Calculated properties

PtCu4Zn3 [Pmma]
functional: r²SCAN
plasma frequency: 6.44 eV
rms Fermi velocity: 8.45 ×10⁵ m/s
resistivity times mean free path: 10.4 ×10⁻¹⁶ Ω m²
lowest plasma frequency: 6.05 eV
highest plasma frequency: 6.66 eV
resistivity times mean free path along best axis: 9.73 ×10⁻¹⁶ Ω m²

Nb2ZrIn2S6 [R32]
functional: r²SCAN+rVV10
mean Bader charge (In): 0.67 e
mean Bader charge (Zr): 1.88 e
mean Bader charge (Nb): 1.61 e
mean Bader charge (S): -1.07 e